Computed values

Q: What does r²SCAN give for a CaCu₂Al(0001) slab (space group P6₃/mmc, no. 194) (slab: large)?
A: The adsorption energy of Cl by r2SCAN is -3.22 eV.